Calculations on trigonal Ti₃S₂Se₄ in P3m1 with r²SCAN+D3(BJ) yield a density of 4.626 g/cc, a ⟨d_NN⟩ of 2.487 Å, an a-axis lattice constant of 3.490 Å, a unit-cell parameter c of 17.82 Å and an average nearest-neighbor distance at the 6-coordinate Ti site of 2.503 Å. Calculations on tetragonal AsH₄Br in P4/nmm with HSE06+D3 yield a density of 3.163 g/cc, a ⟨d_NN⟩ of 1.671 Å, an a-axis lattice constant of 6.166 Å, a unit-cell parameter c of 4.387 Å and an average nearest-neighbor distance at the 4-coordinate As site of 1.498 Å. Calculations on trigonal CrPtGa in P3m1 with r2SCAN yield a density of 11.69 g/cc, a ⟨d_NN⟩ of 2.594 Å, an a-axis lattice constant of 4.373 Å, a unit-cell parameter c of 5.436 Å and an average nearest-neighbor distance at the 14-coordinate Pt site of 2.886 Å. With r2SCAN, we obtain for orthorhombic AgAlTe₂ in Amm2 a density of 5.197 g/cc, a ⟨d_NN⟩ of 2.650 Å, an a-axis lattice constant of 8.910 Å, a b-axis length of 8.849 Å, a unit-cell parameter c of 12.65 Å and an average nearest-neighbor distance at the 4-coordinate Te site of 2.728 Å.